We ran PBEsol on HSE06 geometries on a nearest-neighbor Be_Ga–As_N pair in alpha-GaN (charge 0, spin 1/2, about Cs symmetry, nucleus: Ga with 4 N at 1.94 to 1.95 Å, 4.77 Å from the atom with the most spin, mean of 2 alike) (remark: the isotropic part lacks core polarization) and found that its gallium-69 contact hyperfine constant is 33.8 MHz and its b(⁶⁹Ga) (axial hf term, A∥ = a + 2b) is 5.66 MHz.